orthorhombic Ca23MgO32Ti4 (Cmmm, orthorhombic) by r2SCANh -> net magnetization 0.0 μB/atom
orthorhombic Hf2KN3 (Cmcm, orthorhombic) by r²SCAN -> net magnetization 0.0 μB/atom
orthorhombic Al4FeTc3 (Pmma, orthorhombic) by r²SCAN -> net magnetization 0.0 μB/atom
rhombohedral InSeSn (R-3m, rhombohedral) by r2SCAN+rVV10 -> net magnetization 0.0 μB/atom